Simulation summary

hydroxylated α-cristobalite SiO2(101) (single silanols, 4.9 OH/nm²), band of the Si-O stretch of O bonded to Hf and Si (mixed with the Hf-O stretch of O bonded to Hf and Si; one mode per cell) at the reacting site before the step O-Hf(C5H5)(NMe2)2* → O-HfH(C5H5)(NMe2)* + MeN=CH2 (earlier: HfCp(NMe2)3 binds at O-H and loses NMe2 as HNMe2), simulation cell of 1.6 nm² by r2SCAN+rVV10 (remark: such values missed their lab check in r2SCAN+rVV10) -> harmonic wavenumber 1055 cm-1, harmonic wavenumber with D in place of H 1052 cm-1